compound, system, method, remark, "Ga 2p chemical shift in binding energy, referenced to the average of all Ga sites in the defect-free film [eV]"
amorphous InGaZnO4 of low density (4.75 g/cm³), "Ga atom (neighbours O at 1.82, 1.83, 1.83 and 1.84 Å; nearest metal Zn at 2.73 Å), defect-free, quenched sample 3", HSE06 ΔSCF on r²SCAN geometries, not checked against measurements; a learned potential made the glass, -0.33
non-crystalline Ga₂O₃, "Ga atom (neighbours O at 1.85, 1.92, 1.96, 2.04, 2.09 and 2.10 Å; nearest metal Ga at 2.82 Å; 3.77 Å from the defect) at an O vacancy (charge +2; the missing O was bonded to 3 Ga; nearest metals Ga at 1.9 Å, Ga at 2.1 Å, Ga at 2.3 Å, Ga at 3.0 Å and Ga at 3.1 Å)", LAK ΔSCF on r²SCAN geometries, "not checked against measurements; a learned potential made the glass; includes a lasting rearrangement of the glass; without the cell's charged background, about 0.2 eV higher per unit of positive charge", -0.80